compound; case; functional; remark; result
c-silicon; Ir at a substitutional site, total magnetic moment 1 μB for q = 0 and 0 μB for q = -1; DFT-HSE06; -; "total mass-weighted distortion ΔQ (0/-1) 2.17 amu^½ Å; maximum atomic displacement between charge states 0 and -1 0.11 Å"
hydrogenated amorphous SiCN with 21 atomic percent hydrogen (simulated as Si46N32C26H28); reaction Si-H + HCl → Si-Cl + H2 of one molecule with one Si-H bond, typical-bond average, N = 3; PBE0-D3(BJ) on r²SCAN+rVV10 geometries; "the same calculation in r2SCAN+rVV10 missed its lab check on reaction energies; the glass is a bond-switching model; this glass's gap and easiest reactions may be those of defects; many such bonds gave no path"; reaction energy (relative to the gas-phase molecule and pristine glass, by-product in the gas phase, negative if exothermic) -0.91 eV
α-cristobalite SiO2(101) surface with 4.9 single silanol groups/nm²; "reaction Sn-O-H* + LaCp3 → Sn-O-La(C5H5)2* + CpH (next cycle's ligand exchange; following O-H* + SnCl4 → O-SnCl3* + HCl and then O-SnCl3* + H2O → O-SnCl2(OH)* + HCl and then O-SnCl2(OH)* + H2O → O-SnCl(OH)2* + HCl and then O-SnCl(OH)2* + H2O → O-Sn(OH)3* + HCl; the grafted Sn is bonded to one O and one OH of the surface), cell area 1.63 nm²"; HSE06-D3(BJ)//r²SCAN+rVV10; the starting surface has a lower form; "calculated electronic gap of the thin slab model with its surface states prior to the reaction step 6.18 eV; ε_HOMO of the starting slab relative to the vacuum level -8.82 eV; lowest unoccupied eigenvalue of the slab prior to the step (E_vac = 0) -2.64 eV; calculated HOMO–LUMO gap of the thin slab at the TS (including surface states) 3.24 eV; calculated thin-slab band gap including surface states after the reaction and removal of any gaseous product 3.83 eV; top of the slab's occupied states referenced to vacuum after the step once any gaseous product has left -6.22 eV"
single F adatom on bare CoSi2(111), ending in a Si-Co-Si trilayer; -; RPBE; not checked against measurements; adatom adsorption energy E_ads (gas-phase atom as zero, negative if bound) -4.414 eV